Calculated properties

With r²SCAN + SOC, we obtain for LiAg5Br6 (P3m1) a valence spin splitting of 0.00 meV and a conduction spin splitting of 0.00 meV.

Calculations on C23H45N3O3 (P1) with r²SCAN + SOC yield a valence spin splitting of 0.00 meV and a conduction spin splitting of 0.00 meV.

Calculations on monoclinic tridymite (silica) (Cc) with r²SCAN + SOC yield a valence spin splitting of 0.00 meV and a conduction spin splitting of 0.00 meV.

Calculations on Hg2BrF3 (C2/m) with r²SCAN + SOC yield a valence spin splitting of 0.00 meV, a valence spin splitting coefficient α of 0.00 eV Å, a conduction spin splitting of 0.00 meV and a conduction spin splitting coefficient α of 0.00 eV Å.

Calculations on Cs2MoO2F4 (Cmc21) with r²SCAN + SOC yield a valence spin splitting of 0.00 meV and a conduction spin splitting of 5 meV.

Calculations on Rb2HgSe (Fm-3m) with r²SCAN + SOC yield a valence spin splitting of 0.00 meV, a valence spin splitting coefficient α of 0.00 eV Å, a conduction spin splitting of 0.00 meV and a conduction spin splitting coefficient α of 0.00 eV Å.

Calculations on Li2SrNb2O7 (I4/mmm) with r²SCAN + SOC yield a valence spin splitting of 0.00 meV, a valence spin splitting coefficient α of 0.00 eV Å, a conduction spin splitting of 0.00 meV and a conduction spin splitting coefficient α of 0.00 eV Å.

With r²SCAN + SOC, we obtain for indium monosulfide (R3m) a valence spin splitting of 1 meV and a conduction spin splitting of 160 meV.

With r²SCAN + SOC, we obtain for Sr2Se3 (C2/c) a valence spin splitting of 0.00 meV, a valence spin splitting coefficient α of 0.00 eV Å, a conduction spin splitting of 0.00 meV and a conduction spin splitting coefficient α of 0.00 eV Å.

With r²SCAN + SOC, we obtain for Cs2CdTiS4 (Fddd) a valence spin splitting of 0.00 meV, a valence spin splitting coefficient α of 0.00 eV Å, a conduction spin splitting of 0.00 meV and a conduction spin splitting coefficient α of 0.00 eV Å.

Calculations on KRhCdH6 (P312) with r²SCAN + SOC yield a valence spin splitting of 93 meV, a valence spin splitting coefficient α of 0.45 eV Å and a conduction spin splitting of 20 meV.

Calculations on Sr2LaTaO6 (P21/c) with r²SCAN + SOC yield a valence spin splitting of 0.00 meV, a valence spin splitting coefficient α of 0.00 eV Å, a conduction spin splitting of 0.00 meV and a conduction spin splitting coefficient α of 0.00 eV Å.